We ran r2SCAN meta-GGA on NiBiSb [Pmn21] and found that its occupation n_3d per Ni atom is 8.9, its centroid of the occupied Ni 3d PDOS (E_F = 0) is -2.25 eV, its occupation n_6s per Bi atom is 1.9, its centroid of the occupied Bi 6s PDOS (E_F = 0) is -11.11 eV, its occupation n_6p per Bi atom is 3.2 and its centroid of the occupied Bi 6p PDOS (E_F = 0) is -3.11 eV. When Sr6SbP2Cl3 [C2/m] is calculated with r²SCAN+rVV10, the occupation n_3p per Cl atom is 5.8 and the Cl 3p-band center vs. VBM (occupied states) is -5.52 eV. We ran r²SCAN+rVV10 on BaAuScTe3 [C2/m] and found that its occupation n_5s per Te atom is 1.8, its Te 5s-band center vs. VBM (occupied states) is -11.29 eV, its occupation n_5p per Te atom is 4.9 and its Te 5p-band center vs. VBM (occupied states) is -2.83 eV. We ran r2SCAN meta-GGA on PbBiO(PO4) [P-1] and found that its occupation n_6s per Pb atom is 1.9, its Pb 6s-band center vs. VBM (occupied states) is -4.85 eV, its occupation n_6p per Pb atom is 0.8, its Pb 6p-band center vs. VBM (occupied states) is -3.19 eV, its occupation n_6s per Bi atom is 1.7 and its Bi 6s-band center vs. VBM (occupied states) is -8.00 eV. When CsRb3Np2Te6 [C2/m] is calculated with r²SCAN+rVV10, the occupation n_5p per Cs atom is 6.0, the centroid of the occupied Cs 5p PDOS (E_F = 0) is -8.07 eV, the occupation n_4p per Rb atom is 6.0, the centroid of the occupied Rb 4p PDOS (E_F = 0) is -11.31 eV, the occupation n_6d per Np atom is 2.2 and the occupation n_5f per Np atom is 4.0. We ran r2SCAN meta-GGA on Y2ZrInC [P4/mmm] and found that its occupation n_5p per In atom is 2.6, its centroid of the occupied In 5p PDOS (E_F = 0) is -1.71 eV, its occupation n_2p per C atom is 3.3 and its centroid of the occupied C 2p PDOS (E_F = 0) is -2.63 eV. We ran r2SCAN meta-GGA on MgZn2Ga3 [R-3m] and found that its occupation n_3d per Zn atom is 10, its centroid of the occupied Zn 3d PDOS (E_F = 0) is -7.88 eV, its occupation n_4s per Ga atom is 1.3, its centroid of the occupied Ga 4s PDOS (E_F = 0) is -6.18 eV, its occupation n_4p per Ga atom is 2.6 and its centroid of the occupied Ga 4p PDOS (E_F = 0) is -3.90 eV. When Tl2SrNpSe4 [P2/m] is calculated with r²SCAN+rVV10, the occupation n_4p per Se atom is 4.7 and the Se 4p-band center vs. VBM (occupied states) is -2.17 eV. We ran r²SCAN+U+rVV10 on haydeeite (Cu3Mg(OH)6Cl2) and found that its occupation n_3d per Cu atom is 9.2, its Cu 3d-band center vs. VBM (occupied states) is -3.42 eV, its occupation n_2p per O atom is 5.2, its O 2p-band center vs. VBM (occupied states) is -4.03 eV, its occupation n_1s per H atom is 0.3 and its H 1s-band center vs. VBM (occupied states) is -6.43 eV. When C8H3BrO4Zn [P21/c] is calculated with r²SCAN+rVV10, the occupation n_2p per O atom is 4.8, the O 2p-band center vs. VBM (occupied states) is -3.51 eV, the occupation n_4p per Br atom is 5.0 and the Br 4p-band center vs. VBM (occupied states) is -1.91 eV. We ran r²SCAN+rVV10 on Sr4InSnN2 [Amm2] and found that its occupation n_5s per In atom is 1.5, its centroid of the occupied In 5s PDOS (E_F = 0) is -5.05 eV, its occupation n_5p per In atom is 2.2, its centroid of the occupied In 5p PDOS (E_F = 0) is -1.74 eV, its occupation n_5s per Sn atom is 1.6 and its centroid of the occupied Sn 5s PDOS (E_F = 0) is -6.98 eV. We ran r2SCAN meta-GGA on Sr4Cu2Zn3 [C2/m] and found that its occupation n_3d per Cu atom is 9.9, its centroid of the occupied Cu 3d PDOS (E_F = 0) is -3.10 eV, its occupation n_3d per Zn atom is 10 and its centroid of the occupied Zn 3d PDOS (E_F = 0) is -7.27 eV. We ran r2SCAN meta-GGA on Sc4RuIr2Sn [R-3m] and found that its occupation n_3d per Sc atom is 1.9, its centroid of the occupied Sc 3d PDOS (E_F = 0) is -2.59 eV, its occupation n_4d per Ru atom is 7.5, its centroid of the occupied Ru 4d PDOS (E_F = 0) is -2.28 eV, its occupation n_5d per Ir atom is 8.1 and its centroid of the occupied Ir 5d PDOS (E_F = 0) is -3.00 eV. We ran r2SCAN meta-GGA on Mg14CrAl [P-6m2] and found that its occupation n_3d per Cr atom is 5.2, its centroid of the occupied Cr 3d PDOS (E_F = 0) is -1.94 eV, its occupation n_3p per Al atom is 3.6 and its centroid of the occupied Al 3p PDOS (E_F = 0) is -2.60 eV. We ran r2SCAN meta-GGA on Ba2(BO3)Br [P-3m1] and found that its occupation n_4p per Br atom is 5.8 and its Br 4p-band center vs. VBM (occupied states) is -2.31 eV. We ran r²SCAN+U on KVMoF6 [P312] and found that its occupation n_2p per F atom is 5.6 and its F 2p-band center vs. VBM (occupied states) is -6.16 eV.